SrCaV₄O₈ (C2, No. 5), element: Sr
functional: harmonic phonons in HSE06 (with PBEsol+U's Born charges)
1D u_rms (Sr, 0 K, HSE06): 0.0357 Å
1D u_rms (Sr, 298 K, HSE06): 0.065 Å